## rutile manganese(II) fluoride (001), 9.9 Å film
GGA-PBEsol results
remark: not the ground state
IP: 4.3 eV

## ordered Mg0.5Cd0.25Zn0.25S (space group Pm)
GGA-PBEsol results
compression modulus: 63 GPa

## CaYAgGe (space group C2/m), (100) surface, 16.6 Å film
rev-vdW-DF2 results
remark: doubtful: it includes the strain energy of another functional's geometry
surface energy γ: 0.8 J/m²

## zinc-blende boron nitride (110), 5.1 Å film
GGA-PBE results
avg. NN distance rNN: 1.486 Å
height difference between the highest and lowest nuclei in the film: 3.825 Å
shortest nearest-neighbor distance: 1.461 Å

## ordered SnS0.5Se0.5 (space group R-3m), neutral vacant tin site (Va_Sn) (next to 6 Se), 32-atom cell, from the pure elements
GGA-PBE results
remark: doubtful: it includes the strain energy of another functional's geometry
defect formation enthalpy ΔHf: 0.5 eV

## AlInO3 (space group R3c), neutral vacant indium site (Va_In), 40-atom cell, from the pure elements
SevenNet-l3i5+D3(BJ) (machine-learned potential) results
defect formation enthalpy ΔHf: 7.8 eV

## beta′-ZnAu, neutral zinc antisite on the gold site (Zn_Au), 32-atom cell, Au-rich
r²SCAN results
defect formation enthalpy ΔHf: 0.9 eV

## Ag2Ni3Sn2 (space group C2/m), (001) surface, 15.2 Å film
GGA-PBE results
avg. NN distance rNN: 2.565 Å
height difference between the highest and lowest nuclei in the film: 13.39 Å
shortest nearest-neighbor distance: 2.460 Å

## ordered AlAs0.75P0.25 (space group P-43m)
RPBE results
calculated energy band gap: 1.5 eV

## ordered AlP0.5As0.5 (11-20) (space group R3m), 9.9 Å film
r²SCAN results
electron affinity (EA): 4.6 eV

## HfZr2N3 (space group P-3m1)
r²SCAN results
density of states within about 0.4 eV of the Fermi energy: 0.320 states/eV per atom

## NaCuO (space group I4/mmm), neutral vacant sodium site (Va_Na), 36-atom cell, from the pure elements
SevenNet-l3i5 (machine-learned potential) results
defect formation enthalpy ΔHf: 2.0 eV